First-principles data

| compound | symmetry | case | method | ΔE$_f$ [eV] |
|---|---|---|---|---|
| GaNbO4 | C2/m | neutral Nb vacancy, Nb-rich | DFT-r2SCAN | 14.2 |
| TmCoGa$_5$ | P4/mmm, no. 123 | neutral Ga monovacancy (V$_\text{Ga}$), Wyckoff position 1c at (0.5, 0.5, 0), Ga-rich limit | DFT-r2SCAN | 1.1 |
| η-carbide-type Ti$_3$Cu$_3$O | - | neutral O monovacancy (V$_\text{O}$), O-rich growth conditions | DFT-r2SCAN | 5.9 |
| Sr2AuN | Cmcm | neutral N vacancy (V_{N}), in the nitrogen-rich limit | DFT-r2SCAN | 0.7 |